Calculated properties

[PET-OMat-S (machine-learned potential)] Ni2AuZn [I4/mmm], -2.25% biaxial strain in the (001) plane: total energy per atom referenced to zero strain = 4.284 meV/atom, average in-plane stress (tensile positive) = -2.197 GPa